PBE run on chromium ditelluride, free-standing 2D crystal, +1% uniaxial strain in its plane, at right angles to a shortest lattice vector finished: electron work function = 5.09 eV
PBEsol run on HfSnSe₄, free-standing 2D crystal finished: electron work function = 5.80 eV
PBEsol run on YVS₆, free-standing 2D crystal (remark: not the ground state; doubtful) finished: electron work function = 5.77 eV
PBE run on TiSnS₃Se, free-standing 2D crystal, +2% biaxial strain in its plane (remark: doubtful) finished: electron work function = 6.19 eV
PBE run on InSbTe₃, free-standing 2D crystal finished: electron work function = 5.00 eV
PBEsol+SOC run on InGaTe₃, free-standing 2D crystal (remark: doubtful) finished: electron work function = 5.19 eV
LDA run on CrNbS4, sheet (remark: doubtful) finished: electron work function = 6.13 eV
PBE run on TiSnSe₄, free-standing 2D crystal, +1.2% biaxial strain in its plane finished: electron work function = 5.90 eV
revTPSS run on carbon, free-standing 2D crystal, +2% biaxial strain in its plane finished: electron work function = 4.32 eV
revPBE run on CuSn₃O₄, free-standing 2D crystal, +6% uniaxial strain in its plane, at right angles to a shortest lattice vector (remark: doubtful) finished: electron work function = 4.67 eV
HSE03 run on WPtS₂Se₂, free-standing 2D crystal (remark: doubtful: this k-mesh is coarse for a metal) finished: electron work function = 5.17 eV
HSE06 run on WTeO₆, free-standing 2D crystal (remark: doubtful: this k-mesh is coarse for a metal) finished: electron work function = 9.75 eV